DFT results

We ran rev-vdW-DF2//r²SCAN+rVV10 on the reaction Ru(EtCp)2 → C14H17Ru* + H* (by C-H scission; Ru(EtCp)2 = bis(ethylcyclopentadienyl)ruthenium) on pristine Ru(10-10) (0.92 nm² cell) (remark: r2SCAN+rVV10 missed its lab check on barriers; crowded by its periodic images; its electronic state is in doubt; r2SCAN+rVV10's magnetism here may be an artefact; the adsorbed molecule has a nearly broken bond) and found that its activation barrier (from the adsorbed state) is 0.28 eV. We ran r²SCAN+rVV10 on the reaction [C6H6N]* + MoO2Cl2 → Cl* + [C6H6N]MoO2Cl at a full inhibitor layer of aniline (bound by aniline + NH2* → C6H6N* + NH3; 3.8 per nm²) on amine-functionalized monoclinic HfO$_2$(001) bearing 3.8 bridging NH$_2$ and 3.8 bridging OH groups per square nanometer (1.06 nm² cell) (remark: an unconfirmed saddle; the slab has a lower form) and found that its reacting Mo-N distance at the transition state is 2.61 Å, its reacting Cl-Hf distance at the transition state is 4.51 Å, its reacting Mo-Cl distance at the transition state is 2.37 Å and its reacting N-Hf distance at the transition state is 2.33 Å. When the reaction O-[C10H23Si]* + HfCp(NMe2)3 → O-Hf(C5H5)(NMe2)2* + [C10H23Si]NMe2 (HfCp(NMe2)3 = (cyclopentadienyl)tris(dimethylamido)hafnium) at a full inhibitor layer of (dimethylamino)dimethyl(octyl)silane (bound by SiMe2(nOct)(NMe2) + H* → SiC10H23* + C2H7N; 2.8 per nm²), less one molecule per cell, on a-SiO$_2$ (4.1 OH/nm²) (1.45 nm² cell) is calculated with r²SCAN+rVV10 (remark: one patch of a glass that a learned potential made; the reference layer relaxed to a lower form; the slab has a lower form), the Bader charge of the reacting O atom at the transition state is -1.65 e, the Bader charge of the reacting Si atom at the transition state is 2.99 e, the Bader charge of the reacting Hf atom at the transition state is 2.40 e and the Bader charge of the reacting N atom at the transition state is -1.38 e. We ran transition-state theory on rev-vdW-DF2//r²SCAN+rVV10 on the reaction Hf(OiPr)4 → Hf(OiPr)3* + OiPr* (Hf(OiPr)4 = tetraisopropoxohafnium) at a full inhibitor layer of butanethiol (bound by BuSH → C4H9S* + ½ H2; 6.1 per nm²) on bare W(110) (1.48 nm² cell, gas at 10 Pa) (remark: not checked against measurements; a structure isn't fully relaxed; from a constrained structure, not a true saddle; with estimated vibrations) and found that its log10 of the rate constant of the reaction from the adsorbed state in s⁻¹ (250 °C) is -79.7. When the reaction Si-H* + Ru(dmbd)(CO)3 → Si-Ru(CO)3(dmbd·H)* (Ru(dmbd)(CO)3 = tricarbonyl(2,3-dimethylbutadiene)ruthenium) on β-Si$_3$N$_4$(0001) with 6.0 Si-H/nm² and 6.0 NH/nm² (1.50 nm² cell, gas at 10 Pa) is calculated with transition-state theory on HSE06-D3(BJ)//r²SCAN+rVV10 (remark: r2SCAN+rVV10 missed its lab check on sticking probabilities; the product can fall back, so it assumes a further step that takes 1 s; with estimated vibrations), the log10 of the net rate per site in s⁻¹, ignoring competing reactions (150 °C) is -19.0, the log10 of the net rate per site in s⁻¹, ignoring competing reactions (250 °C) is -18.1, the log10 of the net rate per site in s⁻¹, ignoring competing reactions (350 °C) is -17.4 and the log10 of the net rate per site in s⁻¹, ignoring competing reactions (450 °C) is -16.9. When the reaction Ru(chd)(CO)3 → Ru(CO)3* + chd* (Ru(chd)(CO)3 = tricarbonyl(1,3-cyclohexadiene)ruthenium) at a full inhibitor layer of aniline (bound by aniline → C6H6N* + ½ H2; 5.4 per nm²) on bare Cu(111) (1.48 nm² cell, gas at 10 Pa) is calculated with transition-state theory on rev-vdW-DF2//r²SCAN+rVV10 (remark: not checked against measurements; a surface atom is drawn up, over an unknown barrier; from a constrained structure, not a true saddle; the final products' energy is unknown; with estimated vibrations), the log10 of the net rate per site in s⁻¹, ignoring competing reactions (150 °C) is -34.4, the log10 of the net rate per site in s⁻¹, ignoring competing reactions (250 °C) is -27.9 and the log10 of the net rate per site in s⁻¹, ignoring competing reactions (350 °C) is -23.4. We ran optB88-vdW//r²SCAN+rVV10 on the reaction Mo(CO)6 → Mo(CO)5* + CO* at a full inhibitor layer of thiophene (bound by thiophene → C4H3S* + ½ H2; 3.9 per nm²), less one molecule per cell, on bare (100) face of TiN (1.78 nm² cell) (remark: not checked against measurements; other bonds change too; the inhibitors move aside, over an unknown barrier) and found that its reaction energy (from the separated reactants to the adsorbed products) is -1.02 eV.